Simulation summary

Crystal, Case, Functional, Remark, Result
aqueous cleavage of the Si-B bond of Si(OH)3-BH3⁻ (a cluster model of boron-doped silicon) by water, "competing direct path, no adduct formed, not the lowest path found, 3 extra explicit waters, pure water", r²SCAN-D4/SMD//B3LYP-D4, this method missed its lab check, "free energy of activation ΔG_act (25 °C, max. rise from reactants or any prior minimum) 115.9 kJ mol⁻¹"
aqueous cleavage of the Si-O bond of Si(OH)2(O⁻)-OSiH3 (a cluster model of SiO2 in an alkali) by water, "3 additional explicit water molecules, pure water, associative mechanism", r²SCAN-D4/SMD//B3LYP-D4, this method missed its lab check, "free energy of activation ΔG_act (25 °C, max. rise from reactants or any prior minimum) 52.4 kJ mol⁻¹; log10 k (Eyring, per bond, k in s⁻¹, 25 °C, pure water) 3.6"